Calculated properties

compound  method  result
gate stack of 3 nm HfO2 on 1.1 nm SiO2 with isolated Sn dopants in the HfO2  Ours   (r²SCAN, Freysoldt)  Eb 0.000 eV; log10 of the gate threshold voltage drift in mV -0.854; log10 of the gate leakage J_leak in A cm⁻² -3.13; base-10 logarithm of the telegraph noise in µV 2.19
N2/NaF(001) (ε = −3%)  VASP (PBE-D3)  Eb 0.0798 eV